PBEsol run on F6 Li1 Na1 Zr1 (P312, no. 149) (remark: doubtful) finished: average electron effective mass = 5.71 m_0
LDA run on molybdenum monoarsenide (Cmcm, no. 63), on the lattice of NbAs finished: DOS near E_F (about ±0.4 eV) = 0.825 states/eV per atom
rVV10 run on fcc argon (Fm-3m, no. 225) finished: cell volume per atom = 33.7 Å³ per atom
mBEEF run on Bi1 S1 Se1 Sr1 (R3m, no. 160) finished: cell volume per atom = 28.7 Å³ per atom